monoclinic Sc₃Bi₂Se (scandium bismuth selenide) in C2/m, point defect Mo_Bi (site 2 of 3), sublattice concentration 1/12 by DFT-LDA (remark: doubtful: it includes the strain energy of another functional's geometry) -> substitution energy 3.1 eV
hexagonal Ni-In-Sn compound Ni₃InSn₂ in P6/mmm, point defect V_Sn⁰, 36-atom supercell, elemental reference states by DFT (PBEsol) -> defect formation enthalpy ΔHf 2.3 eV
monoclinic CuAgBiF₈ (copper silver bismuth fluoride) in Cm by optB88-vdW (remark: doubtful: it includes the strain energy of another functional's geometry) -> mixing enthalpy with respect to C2/m Ag₂BiF₈ and C2/m Cu₂BiF₈ 7.698 meV per atom
monoclinic Y₂Al₃Si₂ (yttrium aluminum silicide) in C2/m, (100)-oriented surface, slab thickness = 5.0 Å by r2SCAN meta-GGA (remark: doubtful) -> DOS within ~0.2 eV of EF 0.402 states/eV per atom
majindeite (Mg₂Mo₃O₈), point defect Zn_Mo, sublattice concentration 1/6 by HSE06 hybrid DFT (remark: doubtful: a label or description may not fit the structure that was computed) -> calculated widest DOS gap near the Fermi level EF 1.698 eV, calculated HOMO-LUMO gap 1.698 eV
Sr-In-Ga compound Sr₄In₂Ga, (10-11) surface slab, about 14 Å thick, orientation given in the ordered crystal's axes, with lanthanum in place of the outermost strontium by HSE06 hybrid DFT -> vacuum work function 3.0 eV
monoclinic YSc₄In₃N₈ (yttrium scandium indium nitride) in P2/m, point defect Lu_Sc (site 2 of 2), sublattice concentration 1/12 by r2SCAN meta-GGA -> unit-cell edge length a 7.936 Å, unit-cell parameter b 3.281 Å, unit-cell parameter c 8.051 Å, average bond length at the dopant site (6 nearest neighbors) 2.324 Å, per-atom volume change ΔV/V0 0.669 %
monoclinic BaTi₂AlO₆ (barium titanium aluminum oxide) in Cm, point defect V_Ti⁰ (6-fold site), 30-atom supercell, elemental reference states by r2SCAN meta-GGA (remark: doubtful: the cell, or its vacuum, may be too small for this result) -> defect formation enthalpy ΔHf 4.9 eV
tetragonal CdHg₂SeTe₂ in I-4m2, point defect V_Te⁰, 30-atom supercell, elemental reference states by DFT (PBEsol) -> defect formation enthalpy ΔHf 1.7 eV
cubic Sr₆In₂NF in Fm-3m, point defect Ga_In, sublattice concentration 1/8 by DFT (PBEsol) -> DOS within ~0.4 eV of EF 0.645 states/eV per atom
monoclinic LaBiO₂Se in P2₁/m by HSE06 hybrid DFT -> average distance from Se to its 11 nearest neighbors 3.371 Å
monoclinic ordered Ga₀.₄Al₀.₆Sb₀.₂P₀.₈ in Cm by MACE-MPA-0 (machine-learned potential) -> bulk modulus K 81 GPa
orthorhombic ordered ZnS₀.₇₅Se₀.₂₅ in Pmc2₁, point defect Ga_Zn (site 2 of 4), sublattice concentration 1/16 by r2SCAN meta-GGA -> unit-cell edge length a 3.879 Å, unit-cell parameter b 6.702 Å, unit-cell parameter c 12.70 Å, average bond length at the dopant site (4 nearest neighbors) 2.470 Å, per-atom volume change ΔV/V0 1.427 %
tetragonal La-Au-Ag-Al compound La₂Au₃AgAl₄ in P-4m2, point defect Ag_Au⁰ (5-fold site), 30-atom supercell, elemental reference states by DFT (PBEsol) -> defect formation enthalpy ΔHf 1.2 eV
Sr2MoAgO6 in C2/m by DFT (PBEsol) -> cell volume per atom 13 Å^3/atom
Sc3VRu4 in P4/mmm, (110) surface, 6.6 Å film by r2SCAN meta-GGA -> surface energy σ 2.2 J m-2
ilmenite CdSnO3 in R-3, Ru substituting for Cd, 1 in 8 by DFT (PBEsol) (remark: doubtful: the moment doesn't fit the electron count, so bands are partly filled on this k-mesh) -> total spin magnetic moment of the cell 0.517 μB, largest local magnetic moment (spin contribution) 0.439 μB
monoclinic Ti₂W₂Co₃PtSi₈ in C2/m by PET-OMat-S (machine-learned potential) -> ΔEf -0.3 eV atom⁻¹
Hf4GePN2 in P-6m2, (11-20) surface, 4.9 Å film by v2-sregTM -> vacuum work function 3.6 eV
tetragonal Ca-Mg-Ga compound CaMgGa₃ in I-4m2, (100)-oriented surface, slab thickness = 8.5 Å by DFT-LDA (remark: doubtful) -> DOS within ~0.2 eV of EF 0.423 states/eV per atom
orthorhombic Nb₅Ge (niobium germanide) in Cmmm, point defect V_Ge⁰, 24-atom supercell, Ge-rich conditions by r2SCAN meta-GGA -> defect formation enthalpy ΔHf 3.5 eV
orthorhombic TaNiGe (tantalum nickel germanide) in Pnma, (100)-oriented surface, slab thickness = 12.4 Å by N12 -> vacuum work function 4.5 eV
Hf2NbCN2 in I4mm, (100) surface, 9.5 Å film by rev-vdW-DF2 -> vacuum work function 3.7 eV
rhombohedral NaHoS₂ (sodium holmium sulfide) in R-3m, (10-10)-oriented surface, slab thickness = 4.5 Å by r2SCAN meta-GGA (remark: not the ground state; doubtful: the cell isn't fully relaxed) -> vacuum work function 4.4 eV